Computed values

GGA-PBEsol gives Al_{Si} (5-fold site) in Fe4ZrCaSi4 (No. 123) (site fraction 1/16) (remark: doubtful: the cells may be in different spin or electronic states, so their differences needn't come from the stated change) a near-Fermi-level density of states (DOS, window half-width ≈ 0.4 eV) of 0.903 states/eV per atom, a spin polarization near the Fermi level of -3.54 %, a cell spin magnetic moment of 1.548 μ_B and a maximum local spin moment of 0.964 μ_B.
PBEsol+D3(BJ) gives Ga substituting for Al in NaAlF4 (P21/m) (1 in 4) a calculated largest energy gap near the Fermi level of 6.002 eV and a calculated gap between the highest occupied and lowest unoccupied levels of 6.002 eV.
GGA-PBEsol predicts that O_{F} (next to 4 Rb) in PdRb3F5 (No. 127) (site fraction 1/20) has a substitutional energy of 4.40 eV.
r2SCAN+D3(BJ)+SOC gives Y_{Lu} in SnPdLu (No. 157) (site fraction 1/9) a near-Fermi-level density of states (DOS, window half-width ≈ 0.4 eV) of 0.382 states/eV per atom.
GGA-PBEsol gives the (10-11) face of ZnCu6 (No. 148) (thickness t = 12.7 Å) a vacuum work function of 4.44 eV.
GGA-PBEsol gives In_{Mg} in AlZr6Mg (No. 123) (site fraction 1/4) a substitutional energy of -1.32 eV.
DSH gives In2AlN3 (P63mc) a calculated largest energy gap near the Fermi level of 1.812 eV and a calculated gap between the highest occupied and lowest unoccupied levels of 1.812 eV.
GGA-PBEsol gives the (100) face of IrSrSi (No. 129) (thickness t = 10.2 Å) a surface formation energy of 1.24 J/m^2.